Within r²SCAN, I6InSc (Pnnm) is found to have a net magnetic moment μ of 0.0 Bohr magnetons per atom.
Ir3Ge2 (P-3m1) was studied in r²SCAN, where its net magnetic moment μ equals 0.0 Bohr magnetons per atom.
Within r²SCAN, TiVGaC (P63mc) is found to have a net magnetic moment μ of 0.0 Bohr magnetons per atom.
Within PBEsol, Co3Ge (P-6m2) is found to have a net magnetic moment μ of 0.0 Bohr magnetons per atom.
Within r2SCAN+rVV10, GaS (P42/m) is found to have a net magnetic moment μ of 0.0 Bohr magnetons per atom.
Within r²SCAN, Au4Cu4Ni11Pt20Zn3 (Cmmm) (remark: the magnetic order is undecided) is found to have a net magnetic moment μ of 0.4 Bohr magnetons per atom.
Na2Pd6SiH (Fm-3m) was studied in r²SCAN, where its net magnetic moment μ equals 0.0 Bohr magnetons per atom.
Within r²SCAN, Al3CuLa (P4/nmm) (remark: the magnetic order is undecided) is found to have a net magnetic moment μ of 0.1 Bohr magnetons per atom.
Hf5N2Zr2 (C2/m) was studied in r²SCAN, where its net magnetic moment μ equals 0.0 Bohr magnetons per atom.
Within HSE06, BeN2Si (Pmc21) is found to have a net magnetic moment μ of 0.0 Bohr magnetons per atom.
BaCa8Cu6Hf16La2Te13Y2 (P4/mmm) was studied in r²SCAN, where its net magnetic moment μ equals 0.0 Bohr magnetons per atom.
Within r²SCAN, C6Mo2Ti5Zn2 (R3m) is found to have a net magnetic moment μ of 0.0 Bohr magnetons per atom.